Calculated properties

a mean-field microkinetic model on r2SCAN+rVV10//rev-vdW-DF2 (worse than guessing on published processes) gives thermal ALD of Rh on Rh(100) from Rh(acac)(CO)2, then O3, then H2 (doses: 10 Pa for 2 s then 100 Pa for 10 s then 100 Pa for 10 s, with 5 s purges, acac: acetylacetonate) (remark: this model missed its lab check; the model has no sink for the precursor's carbon, so any that stays limits growth; no sign that the precursor is stable; saturation is unsure, as dense layers rebuild the surface) an upper bound of the ALD temperature window, 50–400 °C scan of 400 °C.
a mean-field microkinetic model on optB88-vdW//rev-vdW-DF2 (worse than guessing on published processes) predicts that thermal NiCp2/CH₃CH₂I/H₂ ALD of Ni on Ni(111) (doses: 10 Pa for 2 s then 100 Pa for 10 s then 100 Pa for 10 s, with 5 s purges) (remark: this model missed its lab check; the model has no sink for the precursor's carbon, so any that stays limits growth; no sign that the precursor is stable) has an upper bound of the ALD temperature window, 50–400 °C scan of 400 °C.
a mean-field microkinetic model on r2SCAN+rVV10//rev-vdW-DF2 (worse than guessing on published processes) predicts that thermal ALD of Pt on Pt(111) using Pt(acac)2 and O₃ (doses: 10 Pa for 2 s then 100 Pa for 10 s, with 5 s purges, acac: acetylacetonate) (remark: this model missed its lab check; the model has no sink for the precursor's carbon, so any that stays limits growth; no sign that the precursor is stable; saturation is unsure, as dense layers rebuild the surface) has an upper bound of the ALD temperature window, 50–400 °C scan of 400 °C.